Simulation summary

Q: What does r²SCAN give for interstitial O in bixbyite In2O3 (space group Ia-3) (charge +1, C1 symmetry, atom: the defect's O, with 1 O and 2 In as neighbours)?
A: The on-site force constant (stiffest axis, with all other atoms held) is 33.8 eV/Å², the on-site force constant (middle axis, with all other atoms held) is 10.4 eV/Å² and the on-site force constant (softest axis, with all other atoms held) is 2.40 eV/Å².

Task: estimate the RPBE//rev-vdW-DF2 result for the reaction CHOH* → COH* + H* on Si-terminated TaSi2(10-12) (remark: not checked against measurements; the surface itself rearranges).
Answer: reaction energy (each species adsorbed separately) -0.06 eV